Computed values

thermal ALD of Ru on Ru(0001) using Ru(acac)3 and NH3, doses: 10 Pa for 2 s then 100 Pa for 10 s, with 5 s purges, acac: acetylacetonate by a mean-field microkinetic model on optB88-vdW//rev-vdW-DF2 (worse than guessing on published processes) (remark: this model missed its lab check; the model has no sink for the precursor's carbon, so any that stays limits growth) -> T_min of the ALD window (scan range 50–400 °C) 400 °C